DFT-PBEsol predicts that HfTaPdSi2 in Cm, #8 has a cell volume per atom of 15.5 A^3/atom.